Simulation summary

the reaction Al(N(CH3)2)3Cl* → Al(N(CH3)2)3* + Cl* on Al/Cu-terminated θ-CuAl2(101) was studied in harmonic transition-state theory on optB88-vdW//rev-vdW-DF2 (remark: the same calculation in rev-vdW-DF2 missed its lab check on barriers; the surface itself rearranges), where its 200 °C forward rate constant, log10(k/s⁻¹) equals 5.5, its 300 °C forward rate constant, log10(k/s⁻¹) equals 7.0 and its 400 °C forward rate constant, log10(k/s⁻¹) equals 8.1.